Crystal & Symmetry & System & Method & Remark & Initial-state component of the Tc 3d XPS chemical shift, referenced to technetium substituting for silicon in the -1 charge state [eV] \\
\hline
diamond cubic Si & Fd-3m, no. 227 & interstitial Tc, charge +1, atom: Tc with 10 Si at 2.43 to 2.74 Å, part of the defect & r²SCAN ΔSCF & such values missed their lab check, which had only other elements; one k-point can split like atoms by about 0.3 eV & 1.87 \\